Within HSE06, Na₆W₆O₁₉(SeO₃)₂ (C2) is found to have a calculated band gap of 3.49 eV.